- gaseous InMe2⁻, singlet, anion of: dimethylindium: ωB97X-D3(BJ) Hirshfeld partial charge on indium -0.16 e, charge per CH3 ligand (Hirshfeld) -0.42 e
- interstitial oxygen in low-density amorphous InGaZnO$_4$ (4.75 g/cm³), at a site where it rests at charge 0 as a peroxide ion, with O bonded to Zn at 1.96 Å, Ga at 2.13 Å, and O bonded to Zn at 2.02 Å, In at 2.16 Å: HSE06 (relaxed in HSE06) (remark: a learned potential made the glass; not checked against measurements, and a related check on crystals missed; the RPA puts such levels lower in energy; one site in one model) (0/-2) charge transition level below the CBM 0.97 eV
- gaseous CFClI2⁻, doublet, anion of: chlorofluorodiiodomethane: ωB97X-D3(BJ) Hirshfeld partial charge on carbon -0.06 e, Hirshfeld partial charge on fluorine -0.10 e, Hirshfeld partial charge on chlorine -0.13 e, least positive iodine partial atomic charge (Hirshfeld) -0.52 e, most positive Hirshfeld charge on a single I atom -0.19 e, spin population (Hirshfeld) of the carbon atom 0.34
- adsorbed H$_2$ + adsorbed O → adsorbed OH + adsorbed H over Mo(321): RPBE//rev-vdW-DF2 (remark: not checked against measurements) surface reaction energy ΔE, each adsorbate in its own cell -0.44 eV
- V_O defect in the interface region of a-Al$_2$O$_3$ on a-In$_3$GaZn$_2$O$_8$, 2.4 Å into the amorphous In3GaZn2O8 from interface 2, total charge 0, reaction: the O vacancy + H2 → 2 H on its cations: r2SCAN+rVV10 (remark: one path at one site in one model; not checked against measurements) barrier for the forward reaction 1.36 eV, barrier height for the reverse reaction 0.88 eV, energy of the final state relative to the initial state 0.48 eV
- gas-phase reaction WO2Br2 + H2 → WO2HBr + HBr: ωB97M(2)//PBE0-D3(BJ) (remark: not checked against measurements) enthalpy of reaction at 298 K 125.8 kJ/mol
- clean Pt(111), one impact of a neutral 6.8 eV Xe atom, θ$_i$ = 45° from the normal, impact parameters b$_1$ = 1.84 Å and b$_2$ = 1.91 Å (both top-layer Pt), T$_s$ = 0 K, depth = 0 at the topmost host atom, negative above: r2SCAN molecular dynamics (remark: one trajectory, not a mean) potential energy change ΔV at 393.5 fs along the trajectory 0.81 eV
- manganese at the coincidence-lattice interface between the (001) faces of Cu and TiN, solute occupying an Cu site 1.0 Å from the interface plane, one per 0.83 nm², surface cells matched 13:9, rotated by 33.7°, TiN strained 1.5% and 1.5%: r2SCAN meta-GGA (remark: not checked against measurements; an idealized interface, with no sites tried inside the TiN) energy of the segregated solute minus that of the solute on a substitutional site in bulk Cu -0.19 eV
- Ru_6 cluster on α-Al$_2$O$_3$(0001) hydroxylated with 15.3 bridging OH per nm², minimum-energy configuration found, non-reacted with the surface: GGA-PBEsol (remark: the same calculation in r2SCAN+rVV10 missed its lab check) energy per metal atom referenced to the bulk phase of the metal 3.04 eV, average energy per atom needed to remove all atoms of the cluster from the surface to vacuum as free atoms 4.73 eV, energy to split into supported clusters of 4 and 2 atoms 6.03 eV, energy to split into supported clusters of 3 and 3 atoms 7.61 eV
- baddeleyite-type HfO$_2$, v$_{Hf}$–Zr$_{Hf}$, ground-state configuration along the migration path: GGA-PBEsol (remark: a rival form or path lies close; not checked against measurements) lowest of the three principal elastic dipole components, charge -4, Fermi level pinned to the VBM (positive = lattice dilation) 6.9 eV, intermediate principal value of the elastic dipole tensor (positive = expansive) for charge state -4, Fermi level at the VBM 8.9 eV, largest principal value of the elastic dipole tensor in charge state -4 with the Fermi level at the VBM (positive for lattice expansion) 24.1 eV
- 2H-MoTe2 [P63/mmc], interstitial Cu: DD-RSH-CAM (remark: a lower state may be missing; this method missed its lab check) most positive stable charge state 1 e, lowest value of q among the stable charge states 0.00 e
- aqueous-phase scission of the Si-C linkage by HF$_2$⁻ in the SiF$_3$-CH$_3$ cluster representing an organosilicate low-κ dielectric, associative pathway, 2 additional explicit waters, etchant concentration 1 mol/L: LC-ωPBE-D3(BJ)/SMD//B3LYP-D4 (remark: this method missed its lab check) Δ‡G at 25 °C (greatest increase from the reactants or any preceding local minimum) 125.6 kJ/mol, log₁₀(k$_{TST}$/s⁻¹) per bond (25 °C, [etchant] = 1 M) -9.2